First-principles data

We ran r²SCAN on Mg7Rh2In2 [Immm] and found that its reflectance trough wavelength is 610 nm and its reflectance at the dip minimum is 57 %.

We ran r²SCAN on NiZn3 [I4/mmm] and found that its reflectance trough wavelength is 670 nm and its reflectance at the dip minimum is 47 %.

We ran r²SCAN on CaNb2Rh3 [P4/mmm] and found that its reflectance trough wavelength is 500 nm and its reflectance at the dip minimum is 46 %.

We ran r²SCAN on Ba2PdPaO6 [P4/mmm] and found that its reflectance trough wavelength is 500 nm and its reflectance at the dip minimum is 7 %.

We ran r²SCAN on Ba3Ca2Au4 [C2/m] and found that its reflectance trough wavelength is 420 nm and its reflectance at the dip minimum is 17 %.

We ran r²SCAN on BaMgSi [P4/nmm] and found that its reflectance trough wavelength is 430 nm and its reflectance at the dip minimum is 46 %.

When Mg2NiPd [Fm-3m] is calculated with r²SCAN, the reflectance trough wavelength is 470 nm and the reflectance at the dip minimum is 52 %.

When ordered Mg0.5Zn0.5Pt3 [P4/mmm] is calculated with r²SCAN, the reflectance trough wavelength is 610 nm and the reflectance at the dip minimum is 62 %.

We ran r²SCAN on Sr4Sn5Ge2 [P2/m] and found that its reflectance trough wavelength is 560 nm and its reflectance at the dip minimum is 46 %.

We ran r²SCAN on CuAl4 [I4/m] and found that its reflectance trough wavelength is 570 nm and its reflectance at the dip minimum is 73 %.

We ran r²SCAN on Fe4Co5 [I4/mmm] and found that its reflectance trough wavelength is 470 nm and its reflectance at the dip minimum is 49 %.

We ran r²SCAN on BaSn2 [I41/amd] and found that its reflectance trough wavelength is 590 nm and its reflectance at the dip minimum is 34 %.